TaNb3W4 [Pmmm]
functional: r2SCAN meta-GGA
minimum Nb–W interatomic distance: 2.79 angstrom
minimum Ta–W interatomic distance: 2.80 angstrom

rhombohedral TlTmS<sub>2</sub> [R-3m]
functional: r2SCAN+rVV10
minimum Tm–S interatomic distance: 2.70 angstrom
minimum Tl–S interatomic distance: 3.20 angstrom